First-principles data

* a-InGaZnO4, one He atom, most stable site in a single supercell, center 2.2 Å from the nearest unperturbed host atom, shortest guest–host distance d(He–O) = 2.32 Å: PBE0-D3(BJ) on r2SCAN+rVV10 geometries (remark: not checked against measurements; a learned potential made the glass) insertion energy (from the gas phase, negative when bound) 0.35 eV